Calculated properties

r2SCAN+rVV10 run on TiN/o-Hf0.5Zr0.5O2/TiN stack in short circuit ((001)-oriented Pca2_1 film, N-terminated (111) electrodes), 8 cation planes thick, ordered alloy, rock-salt TiN strained to fit the film, abrupt single-domain model, polarization counted from cubic fluorite, with 1/2 H added for each outermost cation at its top interface, polarized toward the top interface, at the interface that the polarization points away from (remark: not checked against measurements; an electrode reconstructed) finished: distance between the film's outermost cation plane and the first electrode plane = 3.65 angstrom, vertical buckling in the electrode's terminating layer at the interface = 0.24 angstrom, electrode Bader charge (half nearest the interface) = 2.58 e/nm², mean O Bader charge (outermost O sites of the film) = -1.28 e, signed distance from the film's outermost cation plane to its outermost oxygen atom (outward positive) = 1.37 angstrom
r2SCAN+rVV10 run on a shorted capacitor of polar (Pca21) ZrO2 (111) between Ru(0001) electrodes, 6 cation planes thick, hcp Ru strained to fit the film, abrupt single-domain model, polarization counted from cubic fluorite, with 1/2 O removed for each outermost cation at its top interface, polarized away from the top interface, at the interface that the polarization points toward (remark: not checked against measurements) finished: distance between the film's outermost cation plane and the first electrode plane = 2.78 angstrom, vertical buckling in the electrode's terminating layer at the interface = 0.15 angstrom, electrode Bader charge (half nearest the interface) = -0.83 e/nm², mean O Bader charge (outermost O sites of the film) = -1.27 e, signed distance from the film's outermost cation plane to its outermost oxygen atom (outward positive) = 0.78 angstrom
r2SCAN+rVV10 run on W/o-HfO2/W stack in short circuit ((001)-oriented Pca2_1 film, (110)-oriented metal), 8 cation planes thick, bcc W strained to fit the film, abrupt single-domain model, polarization counted from cubic fluorite, with 1 O added for each outermost cation at its top interface, polarized away from the top interface, at the interface that the polarization points toward (remark: not checked against measurements) finished: distance between the film's outermost cation plane and the first electrode plane = 2.56 angstrom, vertical buckling in the electrode's terminating layer at the interface = 0.35 angstrom, electrode Bader charge (half nearest the interface) = -0.10 e/nm², mean O Bader charge (outermost O sites of the film) = -1.26 e, signed distance from the film's outermost cation plane to its outermost oxygen atom (outward positive) = 0.88 angstrom